First-principles data

At the r²SCAN level, triclinic BaBiO(AsO4) (P-1, No. 2) shows an electron effective mass m_e* (23° off the b-axis) of 0.60 m₀, an electron effective mass at 21° from the a axis of 0.79 m₀ and an electron effective mass at 21° from the normal to the ab plane of 3.9 m₀.